According to PBEsol (partly with r2SCAN force constants) + T-matrix and Boltzmann transport, I substituting for C in zinc-blende SiC ([defect] = 1×10²⁰ cm⁻³, q = +3, ignoring scattering from mobile carriers) (remark: the same calculation in r2SCAN missed its lab check on dopants that give free carriers; the defect's scattering is probably a little low; may not be converged in the phonon mesh; from a small supercell, whose images affect the defect strongly) has a lattice thermal conductivity at 200 K of 200 W/(m K), a lattice thermal conductivity at 400 K of 130 W/(m K) and a lattice thermal conductivity at 600 K of 97.6 W/(m K).